Relaxed structures from a DFT study of interstitial O near the interface of amorphous SiO2 on amorphous InGaZnO4 (model 2)

They can include metastable forms and reference structures, such as a clean host or a free molecule. Learned potentials proposed many of the starting structures, and made any amorphous part.

A periodic cell (Ga20In20O151Si35Zn20, charge -1, net moment 1 μB), relaxed in r2SCAN:
246
Lattice="11 0 0 0 11 0 0 0 26.7144" pbc="T T T"
In 8.302 5.786 0.047
O 1.337 6.995 0.025
O 6.945 1.315 0.108
In 0.014 9.028 0.084
O 3.451 9.093 0.146
Zn 8.917 1.011 0.249
O 7.399 3.817 0.27
Zn 10.427 3.407 0.567
O 6.665 6.948 0.718
O 6.867 9.54 1.004
O 9.753 10.465 1.028
Ga 2.536 10.556 1.134
O 9.812 7.661 1.212
Zn 2.73 7.657 1.332
Zn 6.088 0.305 1.519
Zn 2.105 2.663 1.617
Zn 0.032 6.197 1.658
O 3.934 6.294 1.748
O 9.365 2.294 1.778
O 1.431 9.168 1.828
O 4.217 0.001 1.851
O 0.735 4.188 1.857
O 1.546 0.888 2.088
O 8.939 5.273 2.056
In 8.582 9.082 2.294
Zn 10.481 0.723 2.475
In 7.746 3.458 2.504
O 5.648 4.201 2.453
In 5.811 6.421 2.579
O 1.38 6.752 2.987
O 6.553 1.769 3.171
O 3.022 3.263 3.164
In 2.912 5.332 3.305
O 7.503 7.6 3.43
Ga 4.476 10.208 3.528
O 8.91 10.733 3.564
Zn 4.788 2.592 3.728
Ga 1.486 8.507 3.668
O 3.412 8.726 3.743
In 0.195 3.639 3.822
Ga 8.682 6.004 3.832
O 6.293 10.136 3.782
O 6.956 5.112 3.964
Zn 1.923 0.847 4.159
O 0.172 1.65 4.232
Ga 7.314 0.602 4.443
O 9.312 4.127 4.438
O 3.822 0.655 4.469
O 4.49 6.293 4.46
O 0.855 10.001 4.609
O 9.957 6.949 4.7
Zn 10.08 0.119 5.136
Zn 6.881 8.617 5.086
O 1.555 4.69 5.163
Ga 5.752 5.177 5.436
O 4.58 3.664 5.477
Ga 3.688 7.749 5.464
O 8.597 1.371 5.597
O 1.758 7.78 5.588
O 4.988 9.047 5.966
Ga 2.817 3.606 6.109
O 8.227 9.577 6.148
O 6.164 0.96 6.245
In 0.23 6.326 6.173
O 6.63 6.768 6.246
O 2.402 1.803 6.345
In 9.037 3.27 6.389
In 4.239 0.153 6.484
O 7.029 4.229 6.534
Ga 1.06 9.485 6.457
O 10.958 10.988 6.927
O 3.951 6.704 7.045
Zn 7.86 0.37 7.264
Zn 6.188 2.642 7.312
O 9.536 5.294 7.254
O 2.652 9.924 7.267
Ga 0.892 1.484 7.416
O 10.886 3.014 7.418
Ga 7.727 5.808 7.404
Zn 5.527 7.812 7.502
O 10.865 8.34 7.502
Ga 9.04 8.83 7.579
O 2.882 4.107 7.876
O 8.082 2.238 8.133
O 1.073 6.081 8.226
Ga 2.973 5.932 8.359
O 8.212 7.426 8.442
O 4.408 0.632 8.587
Zn 10.953 4.506 8.663
O 8.384 10.133 8.801
Zn 3.335 2.487 8.853
O 5.434 3.043 9.042
O 1.647 1.431 9.106
O 5.399 8.744 9.101
O 7.186 5.26 9.154
Ga 0.666 7.814 9.245
In 3.523 9.73 9.155
O 2.58 7.763 9.565
Ga 8.599 2.695 9.815
O 4.15 5.735 9.827
Ga 8.735 6.17 9.862
Ga 5.642 4.631 9.953
Zn 9.858 10.574 10.003
O 0.516 9.576 10.055
O 9.947 1.504 10.23
O 9.492 4.372 10.192
O 10.359 7.053 10.29
In 7.08 8.947 10.263
In 5.258 1.316 10.438
Ga 0.685 2 10.534
O 3.677 2.632 10.843
O 1.043 3.809 10.872
O 7.353 2.162 11.113
Ga 3.695 7.092 11.117
O 3.514 10.604 11.06
O 7.899 7.131 11.22
O 6.122 10.611 11.325
O 8.761 9.74 11.528
Ga 2.749 3.917 11.657
In 1.588 10.122 11.747
O 5.866 4.731 11.799
Zn 10.586 4.686 11.926
O 5.297 7.839 11.886
O 0.924 1.103 12.112
O 2.969 5.694 12.236
In 9.671 7.952 12.272
O 2.713 8.277 12.286
In 7.689 0.415 12.4
Zn 6.912 3.379 12.684
In 4.433 9.64 12.734
In 6.692 6.413 12.779
O 10.772 6.295 12.902
Zn 1.473 7.036 13.145
O 0.309 9.07 13.309
O 2.638 3.41 13.436
O 6.202 1.803 13.49
O 8.082 4.727 13.539
O 10.353 3.458 13.626
O 2.45 10.501 13.809
O 8.994 0.719 13.869
In 0.98 2.108 13.888
O 8.165 7.581 13.86
In 3.503 5.085 14.24
O 5.576 10.447 14.228
O 5.307 6.219 14.442
Si 1.15 9.856 14.488
Si 9.18 4.091 14.579
Si 5.623 0.968 14.762
O 0.184 0.065 15.022
O 2.186 6.493 15.052
Si 9.544 10.982 15.159
O 4.182 1.549 15.251
O 8.299 3.025 15.437
Si 8.175 8.111 15.382
O 8.983 9.495 15.368
O 4.036 8.226 15.644
O 1.65 2.471 15.741
Si 5.316 7.238 15.736
O 9.851 5.008 15.763
O 6.614 8.155 15.843
O 1.448 8.907 15.758
Si 2.523 7.745 16.034
O 6.615 1.124 16.054
Si 3.178 2.425 16.14
O 3.878 4.002 16.157
O 9.211 0.792 16.511
Si 7.994 1.848 16.494
O 8.879 7.237 16.53
O 5.117 6.223 16.988
Si 9.391 5.824 17.088
Si 4.653 4.745 17.433
O 2.522 7.436 17.607
O 3.18 1.976 17.683
O 5.908 3.865 17.854
O 8.216 5.063 17.901
O 7.977 2.413 18.007
O 10.546 6.136 18.179
O 0.752 0.801 18.397
Si 7.39 3.82 18.511
O 3.639 4.829 18.662
Si 2.028 1.778 18.792
Si 2.558 7.899 19.153
O 9.851 9.784 19.241
O 1.412 3.185 19.293
O 2.959 9.45 19.341
Si 10.85 0.058 19.54
Si 10.85 6.543 19.724
O 1.119 7.534 19.765
O 2.895 1.058 19.964
O 3.635 7.057 19.999
O 7.352 3.85 20.118
Si 3.805 5.468 20.151
O 9.933 1.151 20.333
O 9.688 7.434 20.439
O 0.139 5.155 20.53
Si 2.554 10.561 20.463
Si 9.291 9 20.6
O 0.958 10.485 20.588
Si 1.274 4 20.687
O 5.278 5.287 20.713
O 2.674 4.751 21.046
O 7.704 9.053 20.974
Si 6.489 4.452 21.354
Si 9.381 0.61 21.77
O 0.995 2.89 21.825
O 9.829 10.004 21.815
O 7.756 0.547 21.852
O 3.213 10.324 21.885
O 5.814 3.262 22.206
O 7.387 5.455 22.209
Si 7.256 10.02 22.236
O 5.675 9.817 22.359
O 10.008 1.545 22.92
Si 4.371 10.538 22.971
O 4.774 1.074 23.215
Si 0.43 2.28 23.204
O 8.753 7.466 23.343
O 9.659 5.091 23.408
Si 5.259 2.567 23.539
Si 8.257 5.922 23.49
O 7.899 9.813 23.718
O 1.344 1.216 24.033
O 3.928 3.298 24.162
O 0.405 3.48 24.266
O 3.816 9.883 24.325
O 1.002 5.982 24.363
Si 8.861 8.692 24.406
Si 10.779 4.93 24.536
O 6.439 2.653 24.647
O 10.332 9.117 24.848
O 7.507 5.669 24.86
O 3.24 7.33 24.91
Si 3.985 8.698 25.406
Si 2.119 6.31 25.491
O 5.578 8.466 25.512
Si 1.158 1.238 25.663
Si 3.496 3.449 25.713
O 8.127 8.242 25.801
O 2.84 4.9 25.95
O 10.198 4.954 26.069
O 10.716 1.759 26.182
O 2.345 2.347 26.249
Si 6.413 2.77 26.272
O 1.514 10.787 26.26
O 4.811 3.085 26.619
Si 6.73 8.359 26.617

A periodic cell (Ga20In20O151Si35Zn20), relaxed in r2SCAN:
246
Lattice="11 0 0 0 11 0 0 0 26.7144" pbc="T T T"
In 0.055 9.012 0.027
Zn 9.059 1.127 0.149
In 8.446 5.883 0.086
O 3.541 9.013 0.152
O 7.29 3.996 0.436
Zn 10.771 3.507 0.567
O 6.744 7.02 0.759
O 6.839 9.612 0.901
O 9.776 10.506 0.931
Ga 2.625 10.488 1.088
Zn 2.688 7.522 1.237
O 9.763 7.73 1.22
Zn 6.099 0.438 1.287
Zn 2.416 2.528 1.68
O 3.971 6.186 1.683
O 4.288 0.023 1.813
O 9.616 2.399 1.764
O 1.466 9.163 1.802
O 1.071 4.044 2.002
O 1.651 0.832 2.102
O 9.076 5.302 2.082
In 8.51 9.146 2.192
Zn 10.605 0.685 2.35
In 7.896 3.422 2.441
Zn 10.717 6.515 2.354
In 5.731 6.633 2.572
O 6.715 1.738 2.81
O 3.627 3.293 2.899
O 1.501 6.794 2.928
In 2.857 5.192 3.194
O 7.492 7.585 3.457
Ga 4.575 10.217 3.477
O 9.035 10.709 3.479
O 6.728 4.999 3.622
Ga 1.628 8.55 3.621
In 0.025 3.555 3.724
O 3.525 8.717 3.703
O 6.386 10.101 3.735
Ga 8.476 5.916 3.827
Ga 7.49 0.616 4.149
Zn 1.883 0.736 4.144
Zn 4.761 2.339 4.053
O 0.176 1.596 4.222
O 9.106 3.99 4.356
O 4.436 6.272 4.402
O 10.066 6.66 4.401
O 3.758 0.527 4.505
O 0.887 9.957 4.612
Zn 10.122 0.079 5.121
O 1.5 4.584 5.064
Zn 6.852 8.654 5.106
O 6.162 1.559 5.173
Ga 5.689 5.131 5.318
O 1.765 7.743 5.542
Ga 3.699 7.71 5.456
O 8.615 1.255 5.605
O 4.465 3.72 5.585
O 4.965 9.053 5.987
In 0.237 6.277 6.097
O 6.614 6.728 6.122
O 8.227 9.554 6.143
Ga 2.714 3.615 6.177
O 2.388 1.773 6.394
In 8.993 3.194 6.355
O 7.008 4.222 6.412
Ga 1.03 9.421 6.462
In 4.048 0.113 6.555
O 5.952 1.112 6.558
O 10.95 10.939 6.927
O 3.942 6.676 7.044
O 9.515 5.266 7.088
Zn 7.917 0.363 7.26
Ga 7.708 5.786 7.317
O 2.587 9.822 7.339
Ga 0.846 1.447 7.439
O 10.851 2.986 7.375
O 10.814 8.284 7.445
Zn 6.167 2.865 7.492
Zn 5.534 7.768 7.48
Ga 9.004 8.806 7.592
O 2.765 4.109 7.942
O 8.031 2.251 8.125
O 1.025 6.077 8.173
Ga 2.938 5.954 8.381
O 8.17 7.362 8.364
O 4.35 0.586 8.639
Zn 10.928 4.489 8.617
O 8.35 10.103 8.801
Zn 3.267 2.484 8.906
O 1.595 1.409 9.12
O 7.149 5.202 9.074
O 5.389 8.694 9.087
O 5.327 3.062 9.156
Ga 0.617 7.79 9.227
In 3.517 9.664 9.213
O 2.526 7.712 9.569
Ga 8.572 2.682 9.822
O 4.131 5.756 9.841
Ga 8.67 6.152 9.828
Ga 5.622 4.675 9.991
Zn 9.813 10.553 10.026
O 9.465 4.368 10.134
O 0.469 9.543 10.056
O 9.921 1.487 10.191
O 10.286 7.047 10.245
In 7.004 8.948 10.322
In 5.166 1.296 10.508
Ga 0.651 1.984 10.561
O 3.555 2.557 10.902
O 0.999 3.797 10.88
O 7.329 2.162 11.116
O 3.478 10.562 11.099
Ga 3.659 7.069 11.162
O 7.839 7.109 11.187
O 6.079 10.613 11.347
O 8.708 9.731 11.535
Ga 2.692 3.901 11.698
O 5.857 4.743 11.815
In 1.538 10.105 11.756
Zn 10.548 4.679 11.914
O 5.262 7.854 11.906
O 0.867 1.081 12.135
In 9.634 7.943 12.249
O 2.945 5.673 12.262
O 2.665 8.253 12.3
In 7.638 0.416 12.43
Zn 6.914 3.386 12.692
In 6.668 6.421 12.803
In 4.361 9.619 12.817
O 10.74 6.298 12.866
Zn 1.428 7.033 13.197
O 0.273 9.06 13.319
O 6.164 1.822 13.484
O 2.581 3.412 13.473
O 8.076 4.75 13.521
O 10.33 3.471 13.619
O 8.987 0.755 13.848
O 8.143 7.599 13.841
O 2.424 10.477 13.818
In 0.932 2.102 13.917
O 5.575 10.467 14.232
In 3.459 5.081 14.28
O 5.272 6.216 14.441
Si 1.113 9.85 14.5
Si 9.166 4.116 14.576
Si 5.599 0.99 14.77
O 0.155 0.072 15.016
Si 9.511 0.012 15.149
O 2.152 6.503 15.092
O 4.147 1.551 15.241
O 8.925 9.535 15.339
O 8.272 3.058 15.427
Si 8.154 8.132 15.368
O 4.012 8.24 15.61
O 9.846 5.037 15.748
Si 5.288 7.242 15.73
O 1.624 2.464 15.765
O 6.593 8.148 15.828
O 1.413 8.911 15.773
O 6.592 1.167 16.055
Si 2.507 7.769 16.06
Si 3.156 2.423 16.151
O 3.862 4.001 16.171
O 9.187 0.828 16.496
Si 7.974 1.888 16.496
O 8.893 7.275 16.502
O 5.077 6.238 16.982
Si 9.392 5.86 17.074
Si 4.632 4.758 17.447
O 2.552 7.515 17.638
O 3.185 1.97 17.689
O 5.898 3.9 17.876
O 8.199 5.11 17.87
O 7.973 2.46 18.004
O 10.545 6.163 18.168
O 0.764 0.801 18.414
Si 7.391 3.87 18.51
O 3.617 4.856 18.67
Si 2.031 1.792 18.8
Si 2.563 7.941 19.2
O 1.41 3.208 19.27
O 9.879 9.792 19.255
O 2.986 9.479 19.441
Si 10.868 0.069 19.567
Si 10.849 6.562 19.718
O 1.107 7.569 19.765
O 2.902 1.102 19.984
O 3.62 7.07 20.035
O 7.39 3.926 20.117
Si 3.797 5.481 20.165
O 9.938 1.157 20.351
O 9.675 7.438 20.433
O 0.146 5.173 20.517
Si 2.569 10.62 20.528
Si 9.293 9.008 20.6
O 0.972 10.526 20.637
Si 1.274 4.01 20.672
O 5.279 5.304 20.707
O 7.702 9.078 20.961
O 2.673 4.748 21.056
Si 6.492 4.477 21.353
Si 9.403 0.609 21.791
O 0.992 2.881 21.792
O 9.831 9.997 21.828
O 7.779 0.568 21.878
O 3.217 10.476 21.969
O 5.818 3.246 22.152
Si 7.255 10.043 22.224
O 7.336 5.459 22.284
O 5.668 9.879 22.338
O 10.054 1.52 22.95
Si 4.412 10.616 23.025
Si 0.476 2.272 23.188
O 8.79 7.446 23.348
O 4.889 1.115 23.371
O 9.642 5.04 23.404
Si 5.309 2.655 23.549
Si 8.269 5.912 23.524
O 7.883 9.791 23.706
O 1.42 1.227 24.013
O 3.955 3.38 24.132
O 0.468 3.487 24.236
O 0.989 6.005 24.262
Si 8.889 8.701 24.373
O 3.876 9.929 24.374
Si 10.803 4.919 24.497
O 6.498 2.912 24.629
O 3.272 7.348 24.793
O 10.353 9.151 24.807
O 7.585 5.695 24.939
Si 2.108 6.372 25.374
O 5.617 8.39 25.443
Si 4.027 8.674 25.37
Si 1.268 1.253 25.642
Si 3.515 3.524 25.681
O 8.178 8.262 25.794
O 2.801 4.957 25.9
O 10.267 4.938 26.049
O 10.845 1.81 26.183
O 2.436 2.361 26.234
O 1.604 10.795 26.245
Si 6.451 2.936 26.255
O 4.837 3.169 26.59
O 1.345 7.143 26.574
Si 6.755 8.374 26.559
O 7.085 1.472 26.685

A periodic cell (Ga20In20O151Si35Zn20), relaxed in r2SCAN:
246
Lattice="11 0 0 0 11 0 0 0 26.7144" pbc="T T T"
In 8.322 5.744 0.035
O 1.347 6.984 0.035
O 6.989 1.363 0.131
In 0.047 9.05 0.071
Zn 8.961 1.046 0.197
O 3.516 9.075 0.196
Zn 10.553 3.411 0.519
O 7.213 3.907 0.498
O 6.736 6.965 0.711
O 6.891 9.536 0.983
O 9.788 10.513 1.004
Ga 2.557 10.547 1.148
Zn 2.753 7.601 1.338
O 9.876 7.745 1.27
Zn 6.098 0.277 1.454
Zn 2.134 2.627 1.585
O 9.446 2.333 1.729
Zn 0.063 6.227 1.673
O 4.033 6.253 1.743
O 1.458 9.161 1.833
O 4.236 0.052 1.877
O 0.811 4.161 1.87
O 9.12 5.307 1.988
O 1.576 0.877 2.126
In 8.635 9.155 2.267
Zn 10.511 0.743 2.453
In 7.897 3.454 2.566
In 5.803 6.753 2.574
O 3.345 3.327 2.817
O 1.491 6.73 2.951
O 6.56 1.858 3.103
In 2.99 5.28 3.328
O 7.539 7.689 3.438
O 6.876 5.146 3.545
Ga 4.459 10.205 3.54
O 8.873 10.807 3.533
Zn 4.685 2.236 3.606
Ga 8.688 6.066 3.696
Ga 1.49 8.49 3.658
O 3.422 8.721 3.737
In 0.105 3.659 3.769
O 6.275 10.2 3.764
Zn 1.831 0.804 4.241
O 0.111 1.673 4.212
Ga 7.282 0.679 4.435
O 9.191 4.128 4.362
O 4.543 6.362 4.448
O 3.77 0.646 4.487
O 10.032 6.904 4.566
O 0.83 9.99 4.606
O 4.847 3.726 4.926
Zn 10.006 0.105 5.138
O 1.55 4.618 5.109
Zn 6.887 8.715 5.109
Ga 5.939 5.263 5.219
Ga 3.676 7.755 5.485
O 8.577 1.427 5.583
O 1.744 7.772 5.566
O 4.979 9.066 5.963
O 6.692 6.825 6.139
O 8.262 9.646 6.122
O 6.143 0.99 6.196
In 0.16 6.385 6.194
O 2.212 1.702 6.331
Ga 2.45 3.534 6.338
O 4.355 3.489 6.284
In 9.033 3.301 6.399
O 7.041 4.289 6.414
In 4.231 0.167 6.516
Ga 1.034 9.48 6.454
O 10.857 10.931 6.934
O 3.927 6.694 7.05
O 9.53 5.302 7.176
Zn 7.815 0.432 7.269
Zn 6.113 2.739 7.284
Ga 7.74 5.846 7.348
O 2.63 9.915 7.26
O 10.895 3.018 7.409
Ga 0.771 1.396 7.496
Zn 5.529 7.778 7.475
O 10.826 8.34 7.471
Ga 9.018 8.894 7.589
O 8.019 2.303 8.11
O 2.542 4.09 8.097
O 1.028 6.142 8.204
Ga 2.93 5.976 8.387
O 8.206 7.441 8.392
O 4.383 0.65 8.592
Zn 0.146 4.442 8.747
O 8.321 10.166 8.799
Zn 3.29 2.465 8.925
O 1.607 1.372 9.135
O 5.374 3.08 9.056
O 7.178 5.268 9.079
O 5.387 8.749 9.051
Ga 0.627 7.836 9.245
In 3.512 9.726 9.158
O 2.547 7.763 9.565
Ga 8.577 2.718 9.799
O 4.147 5.766 9.812
Ga 8.722 6.171 9.828
Ga 5.644 4.675 9.931
O 0.459 9.585 10.047
Zn 9.787 10.578 10.035
O 9.93 1.513 10.149
O 9.482 4.382 10.166
O 10.326 7.065 10.278
In 7.015 8.943 10.289
In 5.275 1.361 10.439
Ga 0.653 1.976 10.56
O 1.012 3.806 10.829
O 3.63 2.582 10.891
O 7.346 2.16 11.102
Ga 3.675 7.093 11.132
O 3.464 10.579 11.055
O 7.866 7.12 11.186
O 6.074 10.629 11.306
O 8.704 9.735 11.534
Ga 2.718 3.911 11.661
In 1.546 10.11 11.742
O 5.881 4.746 11.766
Zn 10.544 4.676 11.926
O 5.284 7.869 11.863
O 0.86 1.087 12.133
O 2.965 5.682 12.229
In 9.641 7.945 12.26
O 2.687 8.262 12.295
In 7.616 0.396 12.441
Zn 6.922 3.396 12.668
In 4.382 9.65 12.75
In 6.672 6.422 12.774
O 10.753 6.293 12.881
Zn 1.443 7.039 13.171
O 0.285 9.065 13.305
O 2.564 3.425 13.436
O 6.178 1.841 13.48
O 8.072 4.742 13.534
O 10.327 3.46 13.616
O 8.146 7.585 13.841
O 2.431 10.492 13.801
O 8.972 0.721 13.856
In 0.937 2.102 13.914
O 5.596 10.477 14.183
In 3.459 5.082 14.256
O 5.27 6.227 14.415
Si 1.127 9.855 14.485
Si 9.165 4.103 14.58
Si 5.607 0.993 14.75
O 0.161 0.071 15.007
O 2.16 6.5 15.075
Si 9.519 10.983 15.15
O 4.152 1.545 15.223
O 8.287 3.036 15.436
Si 8.154 8.111 15.368
O 8.966 9.494 15.351
O 4.013 8.241 15.616
Si 5.289 7.245 15.712
O 1.637 2.473 15.755
O 9.849 5.02 15.754
O 6.588 8.162 15.809
O 1.422 8.912 15.758
O 6.593 1.147 16.043
Si 2.509 7.762 16.047
Si 3.168 2.419 16.139
O 3.875 3.994 16.153
O 9.186 0.793 16.499
Si 7.978 1.858 16.491
O 8.845 7.232 16.516
O 5.089 6.231 16.962
Si 9.395 5.836 17.083
Si 4.652 4.75 17.425
O 2.538 7.49 17.625
O 3.193 1.953 17.674
O 5.922 3.893 17.842
O 8.245 5.061 17.917
O 7.966 2.414 18.006
O 10.559 6.176 18.156
O 0.771 0.777 18.404
Si 7.397 3.827 18.513
O 3.646 4.826 18.66
Si 2.041 1.767 18.786
Si 2.577 7.91 19.187
O 1.416 3.18 19.261
O 9.884 9.77 19.254
O 2.987 9.452 19.423
Si 10.872 0.05 19.558
Si 10.858 6.545 19.713
O 1.135 7.527 19.783
O 2.912 1.075 19.969
O 3.655 7.044 20.006
O 7.355 3.851 20.12
Si 3.804 5.453 20.154
O 9.935 1.14 20.333
O 9.696 7.425 20.442
O 0.128 5.141 20.497
Si 2.576 10.592 20.512
Si 9.302 8.991 20.604
O 0.977 10.511 20.63
Si 1.266 3.99 20.655
O 5.261 5.244 20.747
O 2.656 4.744 21.035
O 7.713 9.045 20.977
Si 6.503 4.442 21.367
Si 9.387 0.602 21.772
O 0.989 2.869 21.788
O 9.834 9.996 21.824
O 7.763 0.54 21.864
O 3.235 10.431 21.947
O 7.392 5.467 22.211
Si 7.264 10.012 22.237
O 5.884 3.242 22.251
O 5.682 9.819 22.377
O 10.015 1.54 22.923
Si 4.409 10.565 23.025
Si 0.447 2.263 23.174
O 4.885 1.069 23.353
O 9.679 5.059 23.381
O 8.805 7.444 23.353
Si 8.287 5.906 23.481
Si 5.325 2.592 23.601
O 7.914 9.79 23.718
O 1.359 1.187 23.999
O 3.965 3.314 24.176
O 0.459 3.472 24.234
O 1.012 5.988 24.358
Si 8.91 8.691 24.386
O 3.837 9.884 24.366
Si 10.807 4.91 24.5
O 6.478 2.77 24.737
O 10.373 9.138 24.835
O 7.547 5.637 24.861
O 3.256 7.329 24.943
Si 4.016 8.69 25.431
Si 2.126 6.303 25.492
O 5.613 8.446 25.503
Si 1.18 1.212 25.625
Si 3.488 3.439 25.713
O 8.191 8.236 25.794
O 2.832 4.89 25.96
O 10.214 4.921 26.034
O 10.739 1.747 26.139
O 2.338 2.328 26.214
O 1.546 10.776 26.266
Si 6.378 2.811 26.36
Si 6.787 8.359 26.581
O 4.766 3.043 26.66

A periodic cell (Ga20In20O151Si35Zn20), relaxed in r2SCAN:
246
Lattice="11 0 0 0 11 0 0 0 26.7144" pbc="T T T"
In 10.99 9.005 0.035
In 8.418 5.785 0.093
O 3.518 9.004 0.141
Zn 9.012 1.138 0.215
O 6.984 1.446 0.15
O 7.235 3.955 0.54
Zn 10.734 3.484 0.604
O 6.722 6.916 0.723
O 6.806 9.494 0.845
Zn 5.905 0.18 1.023
O 9.73 10.514 0.962
Ga 2.543 10.476 1.081
Zn 2.659 7.513 1.237
O 9.725 7.762 1.252
Zn 2.388 2.52 1.716
O 3.966 6.187 1.665
O 4.21 0.028 1.773
O 9.53 2.387 1.777
O 1.411 9.148 1.788
O 1.035 4.038 1.996
O 1.608 0.823 2.11
O 9.089 5.301 2.087
In 8.474 9.195 2.222
Zn 10.722 6.536 2.332
Zn 10.569 0.709 2.397
In 7.879 3.42 2.579
In 5.727 6.655 2.557
O 1.504 6.799 2.93
O 3.547 3.272 2.982
In 2.879 5.206 3.201
O 6.61 1.945 3.327
O 7.481 7.629 3.432
Ga 4.554 10.238 3.447
O 8.97 10.781 3.509
O 6.75 5.071 3.644
Ga 1.597 8.574 3.615
O 6.373 10.13 3.621
O 3.49 8.754 3.658
In 0.056 3.608 3.767
Ga 8.496 5.983 3.812
Zn 4.852 2.408 4.123
Zn 1.91 0.804 4.173
O 0.175 1.636 4.224
Ga 7.42 0.591 4.327
O 9.143 4.072 4.388
O 4.457 6.341 4.369
O 10.074 6.732 4.401
O 3.816 0.584 4.465
O 0.892 10.008 4.6
Zn 10.098 0.126 5.122
O 1.494 4.647 5.085
Zn 6.86 8.698 5.089
Ga 5.713 5.228 5.326
Ga 3.688 7.74 5.418
O 4.453 3.857 5.509
O 1.767 7.788 5.529
O 8.613 1.385 5.613
O 4.96 9.047 5.921
O 8.344 9.538 6.049
O 6.325 0.41 6.117
O 5.646 1.761 6.095
Ga 2.733 3.657 6.149
In 0.243 6.33 6.101
O 6.639 6.81 6.127
O 2.373 1.822 6.313
In 9.016 3.292 6.382
O 7.035 4.32 6.423
Ga 1.052 9.483 6.446
In 4.14 0.152 6.511
O 10.952 10.992 6.917
O 3.954 6.693 7.01
O 9.538 5.344 7.125
Zn 8.008 0.423 7.288
Ga 7.727 5.871 7.328
O 2.623 9.897 7.295
Ga 0.867 1.5 7.406
O 10.863 3.038 7.404
O 10.861 8.325 7.445
Zn 6.221 2.94 7.517
Zn 5.514 7.823 7.452
Ga 9.045 8.838 7.554
O 2.808 4.125 7.922
O 8.034 2.295 8.135
O 1.064 6.107 8.177
Ga 2.971 5.972 8.359
O 8.193 7.434 8.389
O 4.414 0.64 8.58
Zn 10.987 4.524 8.66
O 8.403 10.143 8.763
Zn 3.317 2.505 8.874
O 1.639 1.434 9.08
O 7.174 5.263 9.079
O 5.407 8.748 9.058
O 5.375 3.103 9.179
Ga 0.656 7.823 9.22
In 3.533 9.727 9.173
O 2.567 7.763 9.55
Ga 8.602 2.71 9.832
O 4.154 5.784 9.826
Ga 8.709 6.184 9.829
Ga 5.655 4.722 9.999
O 0.508 9.579 10.04
Zn 9.851 10.581 10.009
O 9.482 4.397 10.149
O 9.962 1.516 10.153
O 10.327 7.075 10.242
In 7.044 8.963 10.273
In 5.198 1.327 10.493
Ga 0.695 2.008 10.523
O 1.02 3.83 10.841
O 3.566 2.573 10.879
O 7.367 2.18 11.125
Ga 3.677 7.106 11.136
O 3.503 10.606 11.067
O 7.87 7.134 11.19
O 6.105 10.63 11.311
O 8.735 9.752 11.504
Ga 2.716 3.933 11.667
In 1.566 10.134 11.744
O 5.877 4.769 11.823
Zn 10.572 4.694 11.918
O 5.287 7.874 11.878
O 0.887 1.11 12.105
O 2.964 5.705 12.241
In 9.658 7.966 12.247
O 2.693 8.287 12.286
In 7.651 0.42 12.419
Zn 6.935 3.405 12.694
In 6.687 6.451 12.802
In 4.396 9.645 12.772
O 10.765 6.317 12.864
Zn 1.454 7.061 13.183
O 0.297 9.08 13.307
O 2.591 3.442 13.443
O 6.175 1.837 13.47
O 8.088 4.765 13.537
O 10.338 3.475 13.608
O 8.163 7.622 13.841
O 2.439 10.51 13.8
O 8.982 0.728 13.857
In 0.955 2.116 13.893
O 5.594 10.479 14.204
In 3.475 5.103 14.263
O 5.281 6.248 14.435
Si 1.135 9.873 14.488
Si 9.18 4.115 14.578
Si 5.612 1 14.752
O 0.171 0.089 15.005
O 2.175 6.527 15.082
Si 9.529 0.002 15.157
O 4.16 1.557 15.225
O 8.29 3.05 15.425
Si 8.173 8.129 15.377
O 8.978 9.515 15.373
O 4.028 8.263 15.637
O 1.64 2.486 15.74
Si 5.3 7.261 15.735
O 9.866 5.02 15.758
O 6.609 8.164 15.83
O 1.436 8.936 15.762
O 6.602 1.164 16.041
Si 3.169 2.432 16.135
Si 2.52 7.786 16.063
O 3.882 4.006 16.155
O 9.198 0.821 16.5
Si 7.983 1.88 16.491
O 8.88 7.241 16.508
O 5.085 6.245 16.979
Si 9.409 5.84 17.084
Si 4.647 4.761 17.435
O 2.539 7.522 17.642
O 3.183 1.964 17.668
O 5.92 3.911 17.862
O 8.243 5.08 17.911
O 7.969 2.439 18.004
O 10.575 6.167 18.158
O 0.762 0.781 18.397
Si 7.4 3.849 18.522
O 3.626 4.832 18.656
Si 2.029 1.775 18.779
Si 2.575 7.917 19.212
O 9.884 9.77 19.24
O 1.398 3.185 19.254
O 2.993 9.453 19.472
Si 10.863 0.053 19.552
Si 10.857 6.54 19.719
O 1.131 7.524 19.799
O 2.903 1.085 19.96
O 3.651 7.039 20.018
O 7.368 3.875 20.131
Si 3.789 5.446 20.157
O 9.921 1.133 20.334
O 9.68 7.421 20.422
O 0.115 5.137 20.508
Si 2.564 10.614 20.531
Si 9.29 8.987 20.583
O 0.966 10.523 20.629
Si 1.252 3.982 20.657
O 5.247 5.221 20.738
O 7.696 9.052 20.935
O 2.642 4.736 21.035
Si 6.486 4.43 21.376
Si 9.389 0.586 21.776
O 0.983 2.848 21.778
O 9.821 9.975 21.814
O 7.766 0.535 21.872
O 3.198 10.506 21.983
O 5.87 3.213 22.24
Si 7.238 10.007 22.199
O 7.326 5.452 22.266
O 5.647 9.865 22.302
O 10.033 1.507 22.931
Si 4.408 10.598 23.026
Si 0.46 2.246 23.175
O 8.812 7.386 23.343
O 4.904 1.08 23.42
O 9.613 4.963 23.398
Si 8.258 5.863 23.52
Si 5.319 2.618 23.619
O 7.85 9.722 23.681
O 1.38 1.194 24.016
O 3.957 3.349 24.172
O 0.473 3.461 24.224
O 0.93 5.99 24.269
Si 8.877 8.653 24.353
O 3.881 9.888 24.367
Si 10.773 4.873 24.494
O 6.471 2.836 24.752
O 3.207 7.324 24.787
O 10.319 9.15 24.805
O 7.566 5.63 24.931
Si 2.048 6.353 25.382
O 5.577 8.291 25.422
Si 3.994 8.629 25.362
Si 1.21 1.24 25.645
Si 3.462 3.504 25.704
O 8.165 8.179 25.759
O 2.743 4.936 25.899
O 10.235 4.884 26.045
O 10.79 1.803 26.189
O 2.386 2.335 26.237
O 1.539 10.775 26.238
Si 6.371 2.909 26.375
Si 6.74 8.251 26.51
O 1.298 7.124 26.588
O 4.76 3.168 26.661
